Simulation summary

Calculations on C5H9N2O8Y (space group C222_1) with r2SCAN+rVV10 yield a DOS effective mass m_d* of the conduction band of 9.4 m0, a conduction band effective density of states N_c at room temperature of 7.3e+20 cm⁻³, an energy separation between the two lowest conduction bands of 0.00 eV, a hole effective mass of 6.9 m0, a m_dh* of 7.5 m0 and a VB effective density of states at room temperature of 5.2e+20 cm⁻³.
Calculations on Fe2GaO2(BO3) (space group Pbam) with r2SCAN+U yield a DOS effective mass m_d* of the conduction band of 0.27 m0, a conduction band effective density of states N_c at room temperature of 3.6e+18 cm⁻³, an energy separation to the next conduction band of the same spin of 0.58 eV, an absolute energy difference between the majority- and minority-spin conduction band edges of 0.13 eV, a hole effective mass of 4.4 m0 and a m_dh* of 6.6 m0.